Computed values

polar o-HfO₂ with 18.8% of the cations replaced by Tb and 4.69% of the O sites left vacant as compensation, fully relaxed, single Hf₂₆Tb₆O₆₁ SQS
functional: DFT (r2SCAN)
remark: not checked against measurements; the polar phase is strongly distorted
a-axis lattice parameter: 5.239 Å
b-axis lattice constant: 5.134 Å
cell length c: 5.124 Å